DFT results

Compound & Symmetry & Case & Functional & Remark & ΔE vs. lowest-energy terrace site [eV] \\
\hline
cubic Cu (copper) & Fm-3m, No. 225 & S adatom on the (111) surface, S at the A-type step, bound to 2 step-edge, 2 step-foot and 1 terrace Cu atoms, unreconstructed vicinal (557) surface, terrace width 12.4 Å, one S per 7.6 Å of step length & r2SCAN+rVV10 on rescaled PBEsol geometries & not checked against measurements & -0.49 \\
hexagonal Ru (ruthenium) & P6_3/mmc, No. 194 & O adatom on the (0001) surface, unreconstructed vicinal (01-19) surface with alternating A and B steps, mean terrace width 10.5 Å, O at the close-packed B step (triangular microfacet), bound to 2 step-edge Ru, one O per 8.1 Å of step length & r2SCAN+rVV10 on rescaled PBEsol geometries & not checked against measurements & -0.08 \\